Simulation summary

compound, system, theory, remark, result
free-standing 1H-WS2 monolayer with one top-face S monovacancy and a single B atom on the sheet, where it lands from below, rev-vdW-DF2 on r2SCAN+rVV10 geometries, bonds of the sheet break open, net magnetic moment 1 Bohr magnetons
nitrogen on the oxygen site near the interface of a-SiO2 on a-InGaZnO4, "0.8 Å into the amorphous InGaZnO4 from interface 1, at a site bonded to 1 Ga + 1 In + 1 Si", HSE06, one site in one model, "total spin magnetization in charge state 0 1 Bohr magnetons; minimum bond length at the N atom (N–Si bond), charge state 0 1.781 Å; q_IAO(N), charge state 0 -0.68 e; largest local magnetic moment by Hirshfeld analysis, on N, charge state 0 0.79 Bohr magnetons"
"near-interface V_O, monoclinic ZrO2(001) on amorphous SiO2", "1.9 Å into the amorphous SiO2 from interface 2, at a site bonded to 2 Si", HSE06, one site in one model, "total spin magnetization in charge state 0 0.00 Bohr magnetons; shortest Si···Si separation across the vacancy, charge state 0 2.40 Å"
missing O atom near the interface of amorphous La2O3 with amorphous HfO2, "0.5 Å into the amorphous La2O3 from interface 1, at a site bonded to 1 Hf + 3 La", HSE06, one site in one model, "total spin magnetization in charge state -2 0.00 Bohr magnetons; shortest La···La separation across the vacancy, charge state -2 3.32 Å"